DFT (LDA) run on Ba3RaO4 (Pm-3m, #221) finished: magnetization M = 0.0 μB per atom
DFT (r2SCAN) run on RhLa3O7 (Cmcm, #63) (remark: the magnetic order is undecided) finished: magnetization M = 0.2 μB per atom
HSE06+D3 run on Be5SeS4 (R3m) finished: magnetization M = 0.0 μB per atom
DFT (r2SCAN) run on K4Cu2Te2S (Pbcn) finished: magnetization M = 0.0 μB per atom